Calculated properties

Q: What does hybrid DFT (HSE06) give for a 2D sheet of orthorhombic HfS8TiZr2 (Amm2, orthorhombic) (2 layers)?
A: The computed direct band gap is 2.006 eV.